compound & symmetry & system & method & remark & result & experiment \\
\hline
K4NbO12Ta3 & Im-3m & -2% biaxial strain in the (111) plane & HSE06 & - & calculated bandgap 3.32 eV & - \\
AgBaPt4 & F-43m & - & PET-OMat-S (machine-learned potential) & - & incompressibility 119 GPa & - \\
CoLiSnTi & F-43m & - & r2SCAN & - & m_h* (harmonic average over directions) 1.253 m_e; isotropic shear modulus μ (Hill approximation) 77.26 GPa; VRH Young's modulus 194.7 GPa; C11 224.5 GPa; C12 90.30 GPa & - \\
In2O3 & Cmcm & - & TPSS & - & calculated lowest direct bandgap 0.652 eV & In2O3 (bixbyite, Ia-3): band gap 2.9 eV \\
CsAgCdTe2 & I-4m2 & - & mBJ & - & calculated lowest direct bandgap 1.793 eV & - \\
C8H7IO2Ru & P-1 & - & r2SCAN+rVV10 & - & electron effective mass m* 2.13 m_e & - \\
CaSe5Sn4 & R-3m & +2.4% shear strain between [0001] and [11-20] & PBEsol & - & strain energy E_s 2.301 meV per atom; shear stress 1.161 GPa & - \\
Al3CuIrNiY3 & P-62m & - & PET-OMat-S (machine-learned potential) & - & E_f -0.66 eV/atom & - \\
Ba2NiO4 & Fd-3m & - & MS1 & - & total magnetic moment per atom 0.29 Bohr magnetons per atom & - \\
Ir6NbTi & P-6m2 & - & PBEsol & - & E_f -0.66 eV/atom & - \\
AlIr2Pt3 & Cmmm & - & HISS & - & mean atomic volume 14.3 Å3/atom & - \\
ZrNiGe & Pnma & +1% uniaxial strain along [010] & r2SCAN & - & density of states within about 0.4 eV of the Fermi energy 0.447 states/eV per atom; strain energy E_s 0.854 meV per atom; stress along the uniaxial loading direction (positive for tension) 1.810 GPa & - \\
CdFe6Ga & P4/mmm & - & r2SCAN & - & E_f 0.08 eV/atom & - \\
FeNb2S6 & Cm & Cm order with 56% unlike pairs & PET-OMat-S (machine-learned potential) & doubtful: it includes the strain energy of another functional's geometry & E_f -0.79 eV/atom & - \\
Mg2Co2Si & P4/mbm & on the lattice of Mg2Co2Ge & HSE06 & - & density of states within about 0.2 eV of the Fermi energy 0.400 states/eV per atom & - \\
C2GeSeZr4 & P-6m2 & - & PBEsol & - & softest optical mode frequency at q = 0 (negative if unstable) 90.35 1/cm & - \\
Cl3CuMg & R-3 & - & PET-OMAD-S (machine-learned potential) & - & E_f -1.31 eV/atom & - \\
Al3Cu2 & I4/mmm & - & rev-vdW-DF2 & - & density of states within about 0.2 eV of the Fermi energy 0.342 states/eV per atom & - \\
C16H8O3 & P212121 & - & HSE06+D3(BJ) & doubtful & m_h* (harmonic average over directions) 5.660 m_e & - \\
CaCuAsF & P4/nmm & - & PET-MAD-S 1.6 (machine-learned potential) & - & softest optical mode frequency at q = 0 (negative if unstable) 90.78 1/cm & - \\
CdMg7S6Se2 & P3m1 & +3% biaxial strain in the (0001) plane & MS0 & - & m_h* (harmonic average over directions) 0.762 m_e & - \\
Mn3V5 & P4/mmm & - & PET-OMat-S (machine-learned potential) & - & incompressibility 215 GPa & - \\
AgAl4 & R-3m & - & HSE06 & - & calculated bandgap 0.00 eV & - \\
CrN2Ti3 & Imma & - & SevenNet-l3i5 (machine-learned potential) & without LO-TO splitting & highest Γ-point phonon frequency 608 1/cm & - \\